crystal, case, theory, remark, ¹⁷O C_Q [MHz], asymmetry parameter of the nuclear quadrupole interaction
low-density amorphous InGaZnO4 (4.75 g/cm³), "O atom (bonded to 2 Ga and 1 Zn; 3.16 Å from the defect) at interstitial H (charge +1; as a hydroxyl; nearest metals Ga at 2.4 Å, Ga at 2.6 Å, Zn at 2.7 Å, Zn at 2.9 Å and In at 3.2 Å)", r2SCAN meta-GGA, such values missed their lab check; a learned potential made the glass, 5.21, 0.57